First-principles data

According to GGA-PBEsol, monoclinic ordered ReSi0.5Ge0.5(100) surface (P2_1, no. 4) (4.8 Å film) has a mean nearest-neighbour (NN) spacing of 2.446 Å, a film thickness (nucleus to nucleus) of 3.608 Å and a minimum distance between any two atoms of 2.372 Å. According to r²SCAN, a neutral La vacancy (V(La)) in tetragonal LaCuGa3 (I4mm, no. 107) (25-atom cell) has an average outward movement of the atoms coordinating the defect site of -0.038 Å and a maximum atomic displacement in the host lattice of 0.106 Å. According to GGA-PBE, orthorhombic Zr2SnPbH6 (Amm2, no. 38) has an average distance d_avg from Pb to the 2 nearest atoms of 1.990 Å. According to revPBE, a neutral Si interstitial in SiSn (P3m1) (24-atom cell, Si-rich) (remark: doubtful: it includes the strain energy of another functional's geometry) has a ΔE_f of 3.4 eV.